Calculated properties

DD-PBE0 on HSE06 geometries predicts that the (Si(Zr)–v(O)) defect complex in monoclinic zirconium dioxide (charge -1, spin 1/2, on the O site with 3 Zr at a mean 2.09 Å, about C1 symmetry, nucleus: Zr with 7 O at 2.04 to 2.29 Å, 3.41 Å from the atom with the most spin) (remark: the isotropic part is numerically unsure by about 3 MHz; the isotropic part lacks core polarization) has a ⁹¹Zr Fermi contact term A_iso of -9.11 MHz.